First-principles data

- Hf6Pd16Ge7 (Fm-3m): DFT (LDA) formation energy -0.72 eV/atom